Simulation summary

Q: What does DD-RSH-CAM with spin-orbit coupling give for tetragonal CdIn₂GeN₄ in I4̄2m?
A: The calculated bandgap difference (lowest direct − fundamental, DD-RSH-CAM) is 0.00 eV.